Crystal	Case	Method	Remark	Result
lanthanum substituted on the hafnium site at the 180° domain wall on (010) in ferroelectric Pca2_1 HfO₂	with the tetragonal pattern kept and the polar layers in register, at -1% biaxial strain across the polar axis, charge -1, defect at (0, 0, 0) of the non-polar parent's cell, one defect per 53 Å² of wall	r²SCAN+rVV10	-	shortest bond distance around La at the energetically preferred domain-wall site 2.22 Å; La Bader charge at the energetically favoured wall site 2.14 e; shortest bond length of La in the energetically favoured domain 2.21 Å; Bader charge on La in the energetically favoured domain 2.14 e
SiH₄ adsorbed on Mo(110) already carrying 8.9 Cl adatoms per square nanometre	1.12 nm² cell	rev-vdW-DF2	an adsorbed state may be short-lived; it may split as it lands	Si–H bond length in the adsorbate 1.49 Å
Hf₀.₅Zr₀.₅O₂ in the tetragonal P42/nmc structure with Y replacing 6.25% of the cations and F replacing 3.12% of the anions	stress-free, one quasi-random Hf15Zr15Y2O62F2 cell	PBEsol	the same calculation in r2SCAN+rVV10 missed its lab check	average clamped static dielectric constant 50.5; smallest principal value of ε_r^S (static) 20.6; median principal value of the static relative permittivity tensor, constant strain 64.5; maximum principal static dielectric constant, strain-clamped 66.3
H-passivated Si(001)-(2×1) with rebonded SB step edges	reaction SiCl2(g) + H* → SiHCl2* (insertion in a surface bond) at a surface Si atom that is rebonded to a step, 4.73 nm² cell	transition-state theory on ωB97M-V//r²SCAN+rVV10	not checked against measurements	log10 of the rate constant in s⁻¹ from the adsorbed state at 800 °C 7.8; log10 of the rate constant in s⁻¹ from the adsorbed state at 1000 °C 8.5